According to PBEsol on rescaled r2SCAN geometries, O trapped at a vacancy of Si in NiSi [Pnma] (remark: not checked against measurements) has a log10 of the vacancy concentration per host atom required to trap 50% of the O at 100 °C of -15.4, a log10 of the vacancy concentration per host atom required to trap 50% of the O at 400 °C of -8.7 and a log10 of the vacancy concentration per host atom required to trap 50% of the O at 800 °C of -5.5.

At the RPBE on rescaled r2SCAN geometries level, the bound O–vacancy pair, with the vacancy on the W site, in W2C [P-31m] (remark: not checked against measurements) shows a log10 of the vacancy concentration per host atom required to trap 50% of the O at 100 °C of -19.7, a log10 of the vacancy concentration per host atom required to trap 50% of the O at 400 °C of -11.0 and a log10 of the vacancy concentration per host atom required to trap 50% of the O at 800 °C of -7.0.

At the PBEsol on rescaled r2SCAN geometries level, the bound O–vacancy pair, with the vacancy on the Ti site, in Ti2AlN [P6_3/mmc] (remark: not checked against measurements) shows a log10 of the vacancy concentration per host atom required to trap 50% of the O at 100 °C of -2.3, a log10 of the vacancy concentration per host atom required to trap 50% of the O at 400 °C of -1.5 and a log10 of the vacancy concentration per host atom required to trap 50% of the O at 800 °C of -1.1.